Simulation summary

[LAK on r²SCAN geometries] AlAs (F-43m) with Cd on 3.12% of the Al sites (6.8×10²⁰ cm⁻³), periodic array of neutral dopants, at the undoped r2SCAN lattice, no spin-orbit coupling (remark: not checked against measurements): number of free holes per dopant = 1
[LAK on r²SCAN geometries] Be-doped GaAlAs2 (P-4m2, 1.4×10²¹ cm⁻³, 12.5% of Al sites substituted), periodically doped ordered alloy, neutral impurities, r2SCAN cell parameters from before doping, excluding SOC (remark: not checked against measurements): number of free holes per dopant = 1
[r²SCAN on r²SCAN+rVV10 geometries] 2H polytype of WSe2 (P63/mmc) with vanadium replacing 12.5% of the tungsten (2.0×10²¹ dopant atoms per cm³), layered bulk, neutral dopants in a periodic supercell, undoped r2SCAN+rVV10 lattice parameters, without SOC (remark: not checked against measurements; one dopant per cell can't show mixed charge states): number of free holes per dopant = 1
[TASK on r²SCAN geometries] SiGe (space group F-43m) doped with 7.3×10²⁰ cm⁻³ Zn occupying 3.12% of the Si sublattice, periodically doped ordered alloy, neutral impurities, r2SCAN cell parameters from before doping, excluding SOC (remark: not checked against measurements): number of free holes per dopant = 2